formula  symmetry  case  functional  theoretical maximum bandgap in the neighbourhood of the Fermi energy [eV]  theoretical electronic gap between occupied and empty levels [eV]
RbTlO  C2/m  neutral O vacancy, 36-atom cell  PBEsol+D3(BJ)  0.731  0.481